First-principles data

Q: What does PBEsol give for the neutral point defect V_Mg in tetragonal Ga8 Mg2 Pd1 in P4/mmm, #123 (33-atom cell)?
A: The electronic density of states near the Fermi level (within about 0.4 eV) is 0.357 states/eV per atom.

Task: estimate the r2SCAN-L result for the neutral point defect Bᵢ in cubic Ba2 In1 O6 Pt1 in Fm-3m, #225 (30-atom cell).
Answer: electronic density of states near the Fermi level (within about 0.4 eV) 0.073 states/eV per atom

Task: estimate the HSE06 result for tetragonal Ag2 Pd5 Te1 in I4mm, #107.
Answer: electronic density of states near the Fermi level (within about 0.4 eV) 0.298 states/eV per atom

Task: estimate the r2SCAN+SOC result for a neutral C vacancy (site 1 of 3) in HfTi4C5 in R-3m (40-atom cell).
Answer: electronic density of states near the Fermi level (within about 0.4 eV) 0.176 states/eV per atom

Task: estimate the HSEsol result for hexagonal Fe6 Ga1 Ge1 in P-6m2, #187.
Answer: electronic density of states near the Fermi level (within about 0.4 eV) 0.363 states/eV per atom, spin polarization around the Fermi energy -38.60 % and largest on-site spin moment 2.848 μ_B

Q: What does r2SCAN+rVV10 give for a neutral Ta vacancy in TaNi7As2 in I4/mmm (50-atom cell)?
A: The electronic density of states near the Fermi level (within about 0.4 eV) is 0.468 states/eV per atom.

Task: estimate the vdW-DF3-opt2 result for TiMo5Al2 in P-4m2.
Answer: electronic density of states near the Fermi level (within about 0.4 eV) 0.674 states/eV per atom

Q: What does PBEsol give for Ti substituting for Fe (next to 4 Fe and 4 Ga) in D03 Fe3Ga in Fm-3m (1 in 24)?
A: The electronic density of states near the Fermi level (within about 0.4 eV) is 0.990 states/eV per atom, the spin polarization around the Fermi energy is -22.13 %, the cell spin magnetic moment is 43.3 μ_B and the largest on-site spin moment is 2.377 μ_B.

Task: estimate the optB88-vdW result for the point defect Bi_Te in monoclinic Pt2 Se4 Te2 V1 in C2/m, #12 (1 in 6).
Answer: electronic density of states near the Fermi level (within about 0.4 eV) 0.487 states/eV per atom, spin polarization around the Fermi energy 43.98 %, cell spin magnetic moment 3.897 μ_B and largest on-site spin moment 1.756 μ_B

Q: What does LDA give for the neutral point defect Ir_Si in tetragonal Co1 Ir1 Si2 Sr2 in P-4m2, #115 (24-atom cell)?
A: The electronic density of states near the Fermi level (within about 0.4 eV) is 0.676 states/eV per atom.

Task: estimate the HSE12+SOC result for orthorhombic Ir1 O1 Ti3 in Cmcm, #63.
Answer: electronic density of states near the Fermi level (within about 0.4 eV) 0.402 states/eV per atom

Q: What does PBEsol+SOC give for the point defect Ag_Cu in cubic Cu4 In1 Tb1 in F-43m, #216 (1 in 16)?
A: The electronic density of states near the Fermi level (within about 0.4 eV) is 1.107 states/eV per atom, the cell spin magnetic moment is 23.71 μ_B, the largest on-site spin moment is 5.688 μ_B and the max. abs. orbital moment on a single atom is 1.802 μ_B.